First-principles data

Compound; Space group; Case; Method; Ionization energy [eV]
orthorhombic Pb₂ZrTiO₆ (lead zirconate titanate 50/50); Amm2; (010) face, 4.0 Å film; BLYP; 4.51